formula; system; theory; remark; result
α-cristobalite SiO2(101) with 4.9 single silanols per nm²; "reaction O-Zr(NMe2)3* + NH3 → O-Zr(NH2)(NMe2)2* + HNMe2 (co-reactant's ligand exchange; following O-H* + Zr(NMe2)4 → O-Zr(NMe2)3* + HNMe2; the grafted Zr is bonded to one O and one OH of the surface), 1.63 nm² cell"; ωB97M-V//r2SCAN+rVV10; "r2SCAN+rVV10 missed its lab check on barriers; a barrierless path may exist; a lower path may exist"; "forward reaction barrier from the adsorbed state 1.20 eV; ΔE‡ measured from the infinitely separated reactants 0.43 eV"
otherwise H-covered Si(110); "reaction GeH4(g) → GeH3* + H* (dissociative adsorption; GeH3 goes to the Si atom and H to the Ge atom) at two bonded surface atoms (bare Si and bare Ge), 1.25 nm² cell"; r2SCAN+rVV10; "this method missed its lab check on barriers; a lower path may exist; one fragment hasn't reached its own site"; "forward reaction barrier from the adsorbed state 0.58 eV; ΔE‡ measured from the infinitely separated reactants 0.20 eV; ΔE‡_overall, largest rise from any state to a subsequent one 0.58 eV"
Si(100)-(2×1), with one Cl on each dimer atom; etch step (*Si)2(*SiCl)SiCl + HCl(g) → (*Si)(*SiCl)SiCl2 + *SiH (HCl breaking the Si-Si back bond), 1.18 nm² cell; ωB97M-V//r2SCAN+rVV10; r2SCAN+rVV10 missed its lab check on barriers; "intrinsic barrier from the adsorbed state 1.81 eV; relative energy of the transition state, with the separated reactants as zero 1.66 eV; reverse barrier 1.63 eV; max_(i<j) (E_j − E_i) along the reaction path 1.81 eV"
beta-Si3N4 (0001) with 6.0 OH and 6.0 NH groups per nm²; reaction N-H* + Ru(EtCp)(NC4H4) → N-Ru(EtCp)* + pyrrole (Ru(EtCp)(NC4H4) = (ethylcyclopentadienyl)(pyrrolyl)ruthenium), A = 1.50 nm² per cell; HSE06-D3(BJ)//r2SCAN+rVV10; "r2SCAN+rVV10 missed its lab check on barriers; a higher saddle may lie on the way; other bonds change too; the saddle may be that of another motion; the slab has a lower form"; "transition-state energy relative to the adsorbed state 1.48 eV; transition-state level, with the zero of energy at the separated reactants 0.37 eV"